DFT results

Mg4LaZn8 (space group C2/m), neutral Zn vacancy defect (site 2 of 4), supercell of 26 atoms
functional: vdW-DF2
density of electronic states g(E) within roughly 0.4 eV on either side of the Fermi level: 0.376 states/eV per atom

CaPt2GaSi (space group Cmme), Fe replacing Pt (5-fold site), substituted fraction x = 1/12
functional: HSE12s
density of electronic states g(E) within roughly 0.4 eV on either side of the Fermi level: 0.420 states/eV per atom
spin polarisation in the vicinity of the Fermi level: -0.11 %
total magnetic moment per cell: 3.525 μ_B
largest single-site spin moment (m_max): 3.324 μ_B

Ru2InSn (space group P4/mmm), neutral Sn vacancy defect, supercell of 32 atoms
functional: DFT-LDA
density of electronic states g(E) within roughly 0.4 eV on either side of the Fermi level: 0.952 states/eV per atom

Fe4Al3B2 (space group P4/mmm), Zn replacing Al (next to 2 Al, 4 B and 8 Fe), substituted fraction x = 1/12
functional: HSEsol
density of electronic states g(E) within roughly 0.4 eV on either side of the Fermi level: 0.220 states/eV per atom

Mg3Au2Zn4 (space group C2/m)
functional: r²SCAN
density of electronic states g(E) within roughly 0.4 eV on either side of the Fermi level: 0.297 states/eV per atom

Sc4NiCu3 (space group P4/mmm), neutral Ni-on-Cu antisite (site 2 of 2), 32-atom cell
functional: HSE
density of electronic states g(E) within roughly 0.4 eV on either side of the Fermi level: 0.568 states/eV per atom

La4Al3O10 (space group I4/mmm), C replacing O (site 3 of 4), 10% C substitution
functional: GGA-PBEsol
density of electronic states g(E) within roughly 0.4 eV on either side of the Fermi level: 0.175 states/eV per atom

TaRh (space group P4/nmm), Hf replacing Ta, substituted fraction x = 1/16
functional: BEEF-vdW
density of electronic states g(E) within roughly 0.4 eV on either side of the Fermi level: 0.863 states/eV per atom

Ca3Mg8La (space group R3m), neutral interstitial Ca, supercell of 48 atoms
functional: HISS
density of electronic states g(E) within roughly 0.4 eV on either side of the Fermi level: 0.533 states/eV per atom

TiTa2Ru6Al3 (space group P-3m1), neutral Ta vacancy defect, supercell of 36 atoms
functional: SG4
density of electronic states g(E) within roughly 0.4 eV on either side of the Fermi level: 0.668 states/eV per atom

HfZrMoRh (space group F-43m)
functional: GGA-PBEsol
density of electronic states g(E) within roughly 0.4 eV on either side of the Fermi level: 0.816 states/eV per atom

Ta2Ir2Au (space group P4/mbm), neutral Ir-on-Ta antisite, 30-atom cell
functional: TASK
density of electronic states g(E) within roughly 0.4 eV on either side of the Fermi level: 0.489 states/eV per atom

Fe6AlGe (space group P-6m2), neutral Al on the Fe site (site 2 of 2), supercell of 24 atoms
functional: r2SCAN+rVV10
density of electronic states g(E) within roughly 0.4 eV on either side of the Fermi level: 0.556 states/eV per atom
spin polarisation in the vicinity of the Fermi level: -35.34 %
total magnetic moment per cell: 41.89 μ_B
largest single-site spin moment (m_max): 2.645 μ_B

BaIrGe3 (space group I4mm), Pb substituting for Ge (4-fold site), 1 in 15
functional: r²SCAN
density of electronic states g(E) within roughly 0.4 eV on either side of the Fermi level: 0.388 states/eV per atom

Ir4Rh3 (space group Fmmm)
functional: rev-vdW-DF2
density of electronic states g(E) within roughly 0.4 eV on either side of the Fermi level: 1.092 states/eV per atom

Zr6IrBi2 (space group P-62m)
functional: DFT-LDA
density of electronic states g(E) within roughly 0.4 eV on either side of the Fermi level: 0.867 states/eV per atom